DFT (PBEsol) gives the Na_Ba defect (site 2 of 2) in 9R-BaRuO3 (1-in-6 replacement) a density of states within about 0.4 eV of the Fermi energy of 0.589 states/eV per atom.